First-principles data

Formula	Symmetry	Case	Functional	Result
NiSiSe3	C2/m	at 600 K	r²SCAN+rVV10	lattice thermal conductivity 4.2 W m⁻¹ K⁻¹; isotope-pure lattice thermal conductivity (LTC) 4.3 W m⁻¹ K⁻¹; κph with boundary scattering for 100 nm grains 3.4 W m⁻¹ K⁻¹; lattice thermal diffusivity αL 2.4 mm²/s; isochoric heat capacity per unit volume 1.77 MJ/(m³ K); heat-capacity-weighted anharmonic phonon linewidth as a percentage of frequency 2.2
BiAlRuO6	P4_2nm	at 300 K	r²SCAN	κL along a 11 W m⁻¹ K⁻¹; lattice thermal conductivity κl in the b direction 11 W m⁻¹ K⁻¹; lattice thermal conductivity κl in the c direction 14 W m⁻¹ K⁻¹